Simulation summary

| Compound | Symmetry | Case | Method | Remark | Result |
|---|---|---|---|---|---|
| orthorhombic PbSi4C | Imm2 | - | mBEEF | - | density of states within about 0.2 eV of the Fermi energy 0.241 states/eV per atom |
| cubic Si4C3Ge | P-43m | at a pressure of 8 GPa | MS2 | - | density of states within about 0.2 eV of the Fermi energy 0.141 states/eV per atom |
| tetragonal Rh2CuSn | P4/mmm | - | DFT (r2SCAN) | - | density of states within about 0.2 eV of the Fermi energy 0.589 states/eV per atom; mean Fermi velocity ⟨vF⟩ 2.917 10⁵ m/s; free-carrier plasma energy averaged over all directions 3.695 eV; ħω_p,ab 3.537 eV; ωp ∥ c 3.992 eV; bulk resistivity × MFP, directional mean 16.87 10⁻¹⁶ Ω m² |
| trigonal TiPtS3Se | P3m1 | (0001) in-plane biaxial strain of -0.8% | rVV10 | - | density of states within about 0.2 eV of the Fermi energy 0.258 states/eV per atom; total energy per atom referenced to zero strain 1.256 meV/atom; average of the two in-plane principal stresses (tension taken as positive) -1.244 GPa |
| Zr3O | P6322 | - | optB86b-vdW | - | density of states within about 0.2 eV of the Fermi energy 0.722 states/eV per atom |
| rhombohedral BaZnNiGa | R3m | - | GAM | - | density of states within about 0.2 eV of the Fermi energy 0.660 states/eV per atom; mean Fermi velocity ⟨vF⟩ 4.447 10⁵ m/s |
| In4GaN4Sb | R3m | - | mTASK | doubtful | density of states within about 0.2 eV of the Fermi energy 0.084 states/eV per atom |
| rhombohedral BaPtZnIn | R3m | - | vdW-DF3-opt2 | - | density of states within about 0.2 eV of the Fermi energy 0.506 states/eV per atom; mean Fermi velocity ⟨vF⟩ 4.745 10⁵ m/s |